HSE06+D3 predicts that ordered InTe0.5Se0.5 (Cm) (+2% strain applied along the [010] axis) has a lowest optical phonon frequency at Γ (imaginary shown as negative) of 60.50 cm⁻¹.